## Al/Zr-terminated D023 Al3Zr(110) with a flat, clean surface, primitive surface cell
LAK + Boltzmann transport results
remark: the same calculation in r2SCAN missed its lab check on pure metals
fraction of drift momentum lost in surface scattering, 1 - p (0 if specular): 0.364
Δρ·d per surface, thick-film limit, averaged over current directions: 17.98 μΩ cm nm
surface-scattering contribution to the resistivity–thickness product per surface, thick-film limit, current along [1-10]: 14.48 μΩ cm nm
surface-scattering contribution to the resistivity–thickness product per surface, thick-film limit, current along [001]: 21.71 μΩ cm nm
diffuse scattering fraction 1 - p before relaxation (0 for specular scattering): 0.305
Δρ·d per surface, thick-film limit, p = 0: 49.38 μΩ cm nm

## bcc W(100) with an ordered adlayer of one H atom per primitive surface cell, primitive surface cell
PBEsol + SOC + Boltzmann transport results
remark: the same calculation in r2SCAN missed its lab check; the bare face reconstructs in a wider cell; the layer's order was imposed; the layer has no moiré or disorder to scatter from
fraction of drift momentum lost in surface scattering, 1 - p (0 if specular): 0.731
thickness-normalised excess resistivity Δρ·d for one surface of a thick film: 14.77 μΩ cm nm

## 0.5 ML Ir/fcc Ir(111) with random lattice-site occupation, mean of 2 samples, 102 Å² surface cell
PBEsol + Boltzmann transport results
remark: the same calculation in r2SCAN missed its lab check
fraction of drift momentum lost in surface scattering, 1 - p (0 if specular): 0.857
thickness-normalised excess resistivity Δρ·d for one surface of a thick film: 5.03 μΩ cm nm

## hcp Ru(0001) roughened by 0.5 monolayer of its own atoms on random lattice sites, mean of 2 samples, 101 Å² surface cell
r2SCAN + Boltzmann transport results
remark: this method missed its lab check
fraction of drift momentum lost in surface scattering, 1 - p (0 if specular): 0.782
thickness-normalised excess resistivity Δρ·d for one surface of a thick film: 5.60 μΩ cm nm

## fcc Cu(100) with an Al coverage of 7.8 atoms/nm², randomly deposited and annealed, mean of 2 samples, 102 Å² surface cell
r2SCAN + Boltzmann transport results
remark: this method missed its lab check; the added atoms have clustered
fraction of drift momentum lost in surface scattering, 1 - p (0 if specular): 0.766
thickness-normalised excess resistivity Δρ·d for one surface of a thick film: 8.75 μΩ cm nm

## fcc Rh(111) surface covered by a thin SiO2 layer quenched from the melt, layer of 39 atoms per nm², mean of 2 samples, 100 Å² surface cell
LAK + Boltzmann transport results
remark: the same calculation in r2SCAN missed its lab check; a learned potential made the layer
fraction of drift momentum lost in surface scattering, 1 - p (0 if specular): 0.922
thickness-normalised excess resistivity Δρ·d for one surface of a thick film: 4.77 μΩ cm nm

## CsCl-type RuAl(110) carrying a lone Al adsorbate in every surface cell, 101 Å² surface cell
LAK + Boltzmann transport results
remark: the same calculation in r2SCAN missed its lab check on pure metals
fraction of drift momentum lost in surface scattering, 1 - p (0 if specular): 0.538
Δρ·d per surface, thick-film limit, averaged over current directions: 5.89 μΩ cm nm
surface-scattering contribution to the resistivity–thickness product per surface, thick-film limit, current along [001]: 1.96 μΩ cm nm
surface-scattering contribution to the resistivity–thickness product per surface, thick-film limit, current along [1-10]: 9.82 μΩ cm nm
cross section for diffuse scattering per defect: 13.1 Å²
Δ(ρd) at 1 defect/nm², relative to the clean surface: 1.43 μΩ cm nm

## bcc Mo(211) roughened by a half-monolayer strip of its own atoms between two straight steps, steps about 13.4 Å apart, 73 Å² surface cell
PBEsol + Boltzmann transport results
remark: the same calculation in r2SCAN missed its lab check
fraction of drift momentum lost in surface scattering, 1 - p (0 if specular): 0.566
Δρ·d per surface, thick-film limit, averaged over current directions: 6.30 μΩ cm nm
per-surface coefficient of the 1/thickness term in thick-film resistivity along [1-1-1], parallel to the step edges: 4.29 μΩ cm nm
surface-scattering resistivity × thickness per surface of a thick film, for transport across the steps along [01-1]: 8.34 μΩ cm nm

## I4/mmm Pt2Si(112) roughened by a half-monolayer strip of its own atoms between two straight steps, steps about 11.2 Å apart, 91 Å² surface cell
PBEsol + SOC + Boltzmann transport results
remark: the same calculation in r2SCAN missed its lab check on pure metals
fraction of drift momentum lost in surface scattering, 1 - p (0 if specular): 0.890
Δρ·d per surface, thick-film limit, averaged over current directions: 27.71 μΩ cm nm
per-surface coefficient of the 1/thickness term in thick-film resistivity along [11-1], parallel to the step edges: 21.66 μΩ cm nm
surface-scattering resistivity × thickness per surface of a thick film, for transport across the steps along [1-10]: 33.75 μΩ cm nm

## Al-terminated CsCl-type NiAl(100) with one adsorbed Ti atom per cell, 131 Å² surface cell
r2SCAN + Boltzmann transport results
remark: this method missed its lab check on pure metals
fraction of drift momentum lost in surface scattering, 1 - p (0 if specular): 0.335
thickness-normalised excess resistivity Δρ·d for one surface of a thick film: 3.81 μΩ cm nm
cross section for diffuse scattering per defect: 41.0 Å²
Δ(ρd) at 1 defect/nm², relative to the clean surface: 4.66 μΩ cm nm

## P-3m1 Pt2Al3(01-12) with one adsorbed Cl atom per cell, 151 Å² surface cell
PBEsol + SOC + Boltzmann transport results
remark: the same calculation in r2SCAN missed its lab check on pure metals
fraction of drift momentum lost in surface scattering, 1 - p (0 if specular): 0.583
Δρ·d per surface, thick-film limit, averaged over current directions: 17.40 μΩ cm nm
surface-scattering contribution to the resistivity–thickness product per surface, thick-film limit, current along [2-1-10]: 4.78 μΩ cm nm
surface-scattering contribution to the resistivity–thickness product per surface, thick-film limit, current along [01-1-1]: 30.33 μΩ cm nm
cross section for diffuse scattering per defect: 5.9 Å²
Δ(ρd) at 1 defect/nm², relative to the clean surface: 1.78 μΩ cm nm

## fcc aluminum (111) with a clean, smooth surface, primitive surface cell
LAK + Boltzmann transport results
remark: the same calculation in r2SCAN missed its lab check
fraction of drift momentum lost in surface scattering, 1 - p (0 if specular): 0.486
thickness-normalised excess resistivity Δρ·d for one surface of a thick film: 4.69 μΩ cm nm
diffuse scattering fraction 1 - p before relaxation (0 for specular scattering): 0.485
Δρ·d per surface, thick-film limit, p = 0: 9.67 μΩ cm nm